DFT results

Within PBEsol, the band of the bend of OH bonded to Si (mixed with the Si-O stretch of OH bonded to Si; motion of the slab's own bonds; the lower in wavenumber of 2 such; 4 modes per cell) at the reacting site before the step Ge-O-H* + HfCl4 → Ge-O-HfCl3* + HCl (earlier: GeCl4 binds at O-H and loses Cl as HCl, then H2O replaces the grafted group's Cl with OH, releasing HCl (three times)) on α-cristobalite SiO2(101) with 4.9 single silanols per nm² (1.6 nm² cell) (remark: not checked against measurements; rough, from few k-points) is found to have a sum of the two in-plane components of the infrared intensity per cell of 270 km/mol.
Within PBEsol, the band of the rock of CH3 bonded to N (mixed with the antisymmetric N-C stretch of CH3 bonded to N; the 3rd highest in wavenumber of 3 such; 4 modes per cell) at the reacting site after the step N-H* + HfCp(NMe2)3 → N-Hf(C5H5)(NMe2)2* + HNMe2 on β-Si<sub>3</sub>N<sub>4</sub>(0001) with 6.0 NH<sub>2</sub>/nm² and 6.0 NH/nm² (cell area 1.5 nm²) (remark: not checked against measurements; the product may have lower forms) is found to have an infrared intensity per cell for polarization perpendicular to the surface of 0.5 km/mol.
The band of the rock of SiH2 bonded to two Si (one mode per cell) at the reacting site before the step H* + H* → H2(g) (with both atoms from the first of two neighbouring top atoms that aren't dimerised (SiH-H and SiH-H); each site atom also has an outer H) on H-covered Si(001)-2×1 (2.4 nm² cell) was studied in PBEsol (remark: not checked against measurements; less sure, as it couples to atoms that were held; rough, from few k-points), where its sum of the two in-plane components of the infrared intensity per cell equals 18 km/mol.
The band of the P-Zn stretch of Zn bonded to C and P (mixed with the motion of the slab's own bonds; one mode per cell) at the reacting site after the step Zn(CH3)2(g) + H* → ZnCH3* + CH4(g) (at a surface P atom; with one H on each dimer) on In<sub>0.5</sub>Ga<sub>0.5</sub>P(001)(2×2)-H (cell area 1.3 nm²) was studied in r2SCAN+rVV10 (remark: not checked against measurements; the product may have lower forms), where its infrared intensity per cell for polarization perpendicular to the surface equals 2.6 km/mol.
Within rev-vdW-DF2, the band of the O-H stretch of OH bonded to Hf (one mode per cell) at the reacting site before the step O-H* + Si(nPr)Cl3 → O-Si(nPr)Cl2* + HCl on hydroxylated monoclinic HfO2(-111), with 2.3 terminal OH and 2.3 bridging OH per nm² (1.3 nm² cell) (remark: not checked against measurements) is found to have an infrared intensity per cell for polarization perpendicular to the surface of 12 km/mol.
Within r2SCAN+rVV10, the band of the wag of CH2 bonded to C and S (mixed with the rock of CH3 bonded to C; one mode per cell) at the reacting site after the step EtSH → SEt* + H* (EtSH dissociates at a bond to H) on uncovered (110) face of tungsten (cell area 1.1 nm²) (remark: not checked against measurements; the product may have lower forms) is found to have an infrared intensity per cell for polarization perpendicular to the surface of 10 km/mol.
The band of the bend of OH bonded to three Al (mixed with the Al-O stretch of O bonded to three Al and Hf; the 4th highest in wavenumber of 4 such; one mode per cell) at the reacting site after the step O-H* + HfCl4 → O-HfCl3* + HCl on OH-terminated α-Al<sub>2</sub>O<sub>3</sub>(1-102) with 4.1 terminal OH nm⁻² and 4.1 bridging OH nm⁻² (cell area 1.2 nm²) was studied in rev-vdW-DF2 (remark: not checked against measurements; the product may have lower forms; less sure, as it couples to atoms that were held), where its infrared intensity per cell for polarization perpendicular to the surface equals 3.3 km/mol.
The band of the skeletal bend at N bonded to two C and two Ru (mixed with the rock of CH3 bonded to N; the higher in wavenumber of 2 such; one mode per cell) at the reacting site after the step Ta(NMe2)5 → Ta(NMe2)4* + NMe2* on uncovered (0001) face of ruthenium (cell area 1.0 nm²) was studied in r2SCAN+rVV10 (remark: not checked against measurements; the product may have lower forms), where its infrared intensity per cell for polarization perpendicular to the surface equals 0.0 km/mol.
The band of the Ga-O stretch of OH bonded to two Ga (the higher in wavenumber of 2 such; one mode per cell) at the reacting site after the step O-GaMe2* + H2O → O-GaMe(OH)* + CH4 (earlier: GaMe3 binds at O-H and loses Me as CH4) on OH-terminated amorphous InGaZnO<sub>4</sub> (6.9 OH nm⁻²) (cell area 1.2 nm²) was studied in PBEsol (remark: not checked against measurements; one small patch, and a learned potential made the glass; the product may have lower forms; rough, from few k-points), where its sum of the two in-plane components of the infrared intensity per cell equals 78 km/mol.
Within rev-vdW-DF2, the band of the rock of CH3 bonded to Ir (mixed with the rock of CH3 bonded to Ga; 2 modes per cell) at the reacting site after the step GaMe3 → GaMe2* + Me* on uncovered (111) face of iridium (cell area 1.0 nm²) (remark: not checked against measurements; the product may have lower forms) is found to have an infrared intensity per cell for polarization perpendicular to the surface of 2.0 km/mol.
Within r2SCAN+rVV10, the band of the bend of OH bonded to Hf and two Zr (mixed with the bend of OH bonded to two Zr; the higher in wavenumber of 2 such; one mode per cell) at the reacting site after the step O-H* + HfCl4 → O-HfCl3* + HCl on hydroxylated monoclinic ZrO2(001), with 7.5 bridging OH per nm² (1.1 nm² cell) (remark: not checked against measurements; the product may have lower forms) is found to have an infrared intensity per cell for polarization perpendicular to the surface of 68 km/mol.
Within r2SCAN+rVV10, the band of the rock of CH3 bonded to C (mixed with the twist of CH2 bonded to C and Zn; the highest in wavenumber of 5 such; one mode per cell) at the reacting site after the step ZnEt2 → ZnEt* + Et* on bare Mo(110) (1.1 nm² cell) (remark: not checked against measurements; the product may have lower forms) is found to have an infrared intensity per cell for polarization perpendicular to the surface of 0.0 km/mol.